DFT results

According to r²SCAN+SOC, a neutral Mg vacancy in MgGa2 (Fd-3m) (48-atom cell) (remark: doubtful) has a DOS within ~0.4 eV of EF of 0.411 states/eV per atom.